Calculated properties

Q: What does r2SCAN+rVV10 give for hexagonal WSe₂(0001) on top of tetragonal BaSe₃(100)?
A: The work per unit area to separate the interface into two free surfaces is 0.274 J/m^2, the shortest interfacial contact distance is 3.18 Å and the dipole-induced potential shift at the interface is -0.130 eV.

Q: What does r2SCAN+rVV10 give for Fm-3m Ag(110) on P-43m Cu3NbSe4(110), fit 2 (remark: this method failed a lab check: work of separation)?
A: The work per unit area to separate the interface into two free surfaces is 0.987 J/m^2.

Q: What does r2SCAN+rVV10 give for tetragonal MnF₂(100) on top of tetragonal Zr₃GeO₈(001)?
A: The work per unit area to separate the interface into two free surfaces is 1.05 J/m^2, the shortest interfacial contact distance is 2.01 Å and the dipole-induced potential shift at the interface is 0.854 eV.

Task: estimate the r2SCAN+rVV10 result for α-Al(111) on top of rhombohedral CaPdF₆(011̄2) (remark: this method failed a lab check: work of separation).
Answer: work per unit area to separate the interface into two free surfaces 5.71 J/m^2

Task: estimate the r2SCAN+rVV10 result for rhombohedral PtTe(0001) on top of cubic SrCl₂(110) (remark: this method failed a lab check: work of separation).
Answer: work per unit area to separate the interface into two free surfaces 0.306 J/m^2

Task: estimate the r2SCAN+rVV10 result for trigonal SiTe₂(011̄1) on top of oP₁₀-CrB₄(101).
Answer: work per unit area to separate the interface into two free surfaces 1.27 J/m^2, shortest interfacial contact distance 2.04 Å and work function difference (film minus the substrate) -1.16 eV

Task: estimate the r2SCAN+rVV10 result for face-centered cubic Au(100) on top of tetragonal Ba₃TiS₅(001) (remark: this method failed a lab check: work of separation).
Answer: work per unit area to separate the interface into two free surfaces 1.07 J/m^2

Q: What does r2SCAN+rVV10 give for bct In(110) on top of hexagonal Nb₂AlC(101̄0), coincidence cell 2?
A: The work per unit area to separate the interface into two free surfaces is 1.86 J/m^2, the shortest interfacial contact distance is 2.46 Å and the work function difference (film minus the substrate) is -0.100 eV.

Q: What does r2SCAN+rVV10 give for tetragonal RbAgO(110) on top of monoclinic Nb₂O₅(100), coincidence cell 2?
A: The work per unit area to separate the interface into two free surfaces is 1.11 J/m^2, the shortest interfacial contact distance is 2.17 Å and the dipole-induced potential shift at the interface is -4.42 eV.

Q: What does r2SCAN+rVV10 give for fcc Cu(110) on top of cubic Fe(110)?
A: The work per unit area to separate the interface into two free surfaces is 3.71 J/m^2, the shortest interfacial contact distance is 2.36 Å and the work function difference (film minus the substrate) is -0.483 eV.

Q: What does r2SCAN+rVV10 give for rhombohedral GeSb₂Te₄(0001) on top of α-BaCu₂Se₂(101)?
A: The work per unit area to separate the interface into two free surfaces is 0.381 J/m^2 and the shortest interfacial contact distance is 2.68 Å.

Q: What does r2SCAN+rVV10 give for Fm-3m Ar(110) on Pnma MoO3(100)?
A: The work per unit area to separate the interface into two free surfaces is 0.0927 J/m^2, the shortest interfacial contact distance is 3.25 Å and the dipole-induced potential shift at the interface is -0.121 eV.

Task: estimate the r2SCAN+rVV10 result for rhombohedral NaInSe₂(112̄0) on top of hexagonal WSe₂(0001).
Answer: work per unit area to separate the interface into two free surfaces 0.285 J/m^2, shortest interfacial contact distance 3.44 Å and dipole-induced potential shift at the interface 0.00706 eV

Q: What does r2SCAN+rVV10 give for cubic TmMg(100) on top of hexagonal Mg(0001)?
A: The work per unit area to separate the interface into two free surfaces is 1.66 J/m^2, the shortest interfacial contact distance is 3.10 Å and the work function difference (film minus the substrate) is -0.740 eV.

Q: What does r2SCAN+rVV10 give for the interface between Pb(111) and Ga-terminated Ti₂GaC(0001)?
A: The reversible work per unit area to separate the interface into two free surfaces is 1.29 J/m^2, the Wad (capped at 2γ_metal) is 0.931 J/m^2, the contact angle is 0 deg and the interfacial distance is 2.59 Å.

Q: What does r2SCAN+rVV10 give for cubic ZnTe(110) on top of t-ZrO₂(100), coincidence cell 3?
A: The work per unit area to separate the interface into two free surfaces is 0.426 J/m^2, the shortest interfacial contact distance is 1.96 Å and the dipole-induced potential shift at the interface is 1.12 eV.